Calculated properties

| Formula | System | Functional | Remark | Result |
|---|---|---|---|---|
| WF6/m-HfO2(-111), hydroxylated (terminal OH: 2.3 nm⁻², bridging OH: 2.3 nm⁻², H2O: 2.3 nm⁻²) | molecular adsorption, coverage 0.76 nm⁻² | HSE06-D3//r²SCAN+rVV10 | not checked against measurements; a bond of the surface opens | adsorption energy (negative if bound) -2.58 eV |
| CH3CH(CH3)CH3 on Ru(0001) | - | r²SCAN+rVV10//rev-vdW-DF2 | the same calculation in rev-vdW-DF2 missed its lab check | adsorption energy (negative if bound) -0.68 eV; formation energy (against CH4(g) and H2(g)) 1.47 eV |
| AlMe2Cl adsorbed on Ge(100)-(2×1), with one OH and one H on each dimer, and every OH on the same side of the row | coverage 0.78 per nm², intact | RPA+rSE@PBEsol//r²SCAN+rVV10 | not checked against measurements; counts from the monomer, though the vapour can be largely dimers | adsorption energy (negative if bound) -1.90 eV |
| HCl adsorbed on Cl-precovered Mo(110) with 8.9 Cl atoms per nm² | slab cell with a surface area of 1.12 nm² | optB88-vdW//rev-vdW-DF2 | the same calculation in rev-vdW-DF2 missed its lab check on clean surfaces | adsorption energy (negative if bound) -0.24 eV |